Calculated properties

crystal, space group, system, method, remark, result
HgPb2Br4, C2/m, "(001) face, 14.4 Å thin film", HSE12s, -, calculated smallest direct gap 2.770 eV
Cu2SnTe3, Imm2, "(100) surface, 8.6 Å film", hybrid DFT (HSE06), -, work function φ 5.3 eV
PdCu8, I4/mmm, -, DFT (r2SCAN), -, lattice parameter a 7.673 Å; c lattice constant 3.626 Å; ρ 9.564 g/cm3; average nearest-neighbour interatomic distance 2.510 Å; shortest interatomic distance 2.499 Å
Sc4RhPd2Ga, R-3m, -, r2SCAN+SOC, doubtful: it includes the strain energy of another functional's geometry, ΔEf -0.9 eV per atom
SrLa2Sn2, P4/mbm, "Pb_Sn defect, 1/12 substitution", DFT (r2SCAN), -, lattice parameter a 9.079 Å; c lattice constant 4.208 Å; mean dopant–neighbour distance over the 8 closest atoms 3.430 Å; ΔV/V (per-atom volumes) 0.273 %
HfZr2Cu, P4/mmm, -, HISS, -, calculated band gap Eg 0.0 eV
thallium oxychloride (TlOCl), -, "I_Cl defect in a sheet, 1/8 substitution", MACE-MPA-0 (machine-learned potential), -, energy of substitution 0.5 eV
RuAl12, Im-3, "neutral Ru_Al defect, 26-atom cell, Al-rich growth conditions", DFT (r2SCAN), -, defect formation energy 1.5 eV
MgPbS2, C2/m, -, hybrid DFT (HSE06), -, volume 22 Å³ per atom
Rb2PdSSe, Imm2, "(100) face, 3.7 Å thin film", r2SCAN+rVV10, -, CBM depth below vacuum 3.1 eV
Co3Al, I4/mmm, -, hybrid DFT (HSE06), -, magnetic moment 1.3 μB per atom
V4MoIr5, P4/mmm, "(101) surface, 10.8 Å film", hybrid DFT (HSE06), -, DOS within ~0.2 eV of EF 0.599 states/eV per atom
SiGeC3, Cm, -, DFT (r2SCAN), -, ΔEf 0.4 eV per atom
Ca4MgGa3, P4/mmm, -, r2SCAN+SOC, -, DOS within ~0.4 eV of EF 0.434 states/eV per atom
Cd3Zn3S2Te2Se2, Pm, -, Stillinger-Weber (force field), -, volume 26 Å³ per atom
NiGeO3, R-3, "(0001) face, 13.6 Å thin film", DFT (r2SCAN), -, CBM depth below vacuum 3.5 eV
BaCuAs, P213, "(001) surface, 13.2 Å film", hybrid DFT (HSE06), -, CBM depth below vacuum 1.9 eV
Ag4Al, I4/m, "(101) surface, 10.2 Å film", hybrid DFT (HSE06), doubtful: it includes the strain energy of another functional's geometry, surface energy 1.0 J/m2
rock-salt tantalum carbide, -, "Ru_Ta defect, 1/16 substitution", DFT (r2SCAN), doubtful, energy of substitution 3.6 eV
Nb3Se4, P63/m, "Rh_Nb defect, x_Rh = 16.7%", GFN1-xTB (tight binding), -, DOS within ~0.4 eV of EF 0.862 states/eV per atom
Ge5Si, P2/m, "neutral Si interstitial, 72-atom cell, Si-rich", hybrid DFT (HSE06), doubtful: it includes the strain energy of another functional's geometry, defect formation energy 4.4 eV
CaAg4ZnGa2, R-3m, "(10-10) face, 6.4 Å thin film", DFT (r2SCAN), doubtful, DOS within ~0.2 eV of EF 0.368 states/eV per atom
Mg3MoN4, C2/m, "(100) face, 9.0 Å thin film", HISS, -, E_vac − E_VBM 5.9 eV
Nb4ZnSnC2, P-6m2, "(11-20) face, 6.3 Å thin film", DFT (r2SCAN), -, average nearest-neighbour interatomic distance 2.249 Å; vertical distance between the film's topmost and bottommost nuclei 5.451 Å; shortest interatomic distance 2.058 Å